Computed values

tetragonal intermetallic TaAu₅ in P4/mmm (+1.5% uniaxial strain along [100]) was studied in optB88-vdW, where its volume equals 18.0 Å³ per atom.